Calculated properties

compound  symmetry  case  theory  remark  result
α-Al2O3  -  iridium in an interstitial position, charge -2, spin 1/2, about C1 symmetry, nucleus: Al with 5 O at 1.80 to 2.20 Å, 2.29 Å from the atom with the most spin  r2SCAN on HSE06 geometries  a lower, rearranged state exists; the isotropic part lacks core polarization  isotropic ²⁷Al hyperfine coupling a 29.4 MHz; axial ²⁷Al hyperfine coupling b (A∥ = a + 2b) 3.60 MHz
the reaction Mo(CO)6* → Mo(CO)5* + CO* on Si-terminated tetragonal MoSi2(112) precovered with 3.6 N(CH3)2 per nm²  -  1.65 nm² cell  harmonic transition-state theory on RPBE//rev-vdW-DF2  may be too fast, as any rise to the separated fragments isn't counted  log10 of the reaction probability per collision from the gas (300 °C, if the layer doesn't block it) -47.9
the reaction CH3CH2CH3* → CH3CHCH3* + H* on Al/Cu-terminated η2-CuAl(001) (axes b < c < a)  -  -  optB88-vdW//rev-vdW-DF2  not checked against measurements  reaction energy (each species adsorbed separately) -0.12 eV
bis(cyclopentadienyl)ruthenium adsorbed on a bare Co(0001) slab  -  coverage 1.19 per nm², intact  r2SCAN+rVV10  this method missed its lab check; partly dissociated, with a bond stretched by over 18%; at best metastable, as a reacted form is lower in r2SCAN+rVV10  adsorption energy (negative if bound) -1.17 eV
BMe3 adsorbed on Si(111), with one H on each top Si atom  -  coverage 0.87 per nm², intact  r2SCAN+rVV10  -  net Bader charge on the adsorbate -0.02 e; vacuum level shift on adsorption -0.04 eV
wurtzite Zn0.67Mg0.33O:Si with 2.08% cation-site substitution and 2.08% of cation sites vacant for charge compensation  -  stress-free, one quasi-random Zn30Mg16SiO48 cell, lowest unconstrained path found for polarization reversal in 48 formula units  r2SCAN+rVV10  -  volume per cation site (at the transition state) 22.51 Å³; c/a ratio (at the transition state) 1.341; computed band gap (at the transition state) 1.66 eV
Ni  Fm-3m  one boron atom captured by a single vacancy, ferromagnetic, B next to 8 Ni, including the vacancy's formation, B taken from B2H6 with release of H2  r2SCAN on rescaled RPBE geometries  not checked against measurements; this functional tends to overestimate metals' moments  solution energy (without zero-point energy) 1.10 eV; solution energy (with zero-point energy from RPBE) 0.70 eV
Ti  P63/mmc  Cl migration by the interstitial mechanism, in the fastest direction, within the (001) plane  r2SCAN+rVV10 + harmonic transition-state theory on rescaled r2SCAN geometries and vibrations  not checked against measurements  log10 of the diffusivity in m²/s (100 °C) -23.3; log10 of the diffusivity in m²/s (400 °C) -15.8; log10 of the diffusivity in m²/s (800 °C) -12.3; activation energy of diffusion (Arrhenius slope at 400 °C) 1.25 eV; log10 of the diffusion prefactor D0 in m²/s (400 °C) -6.4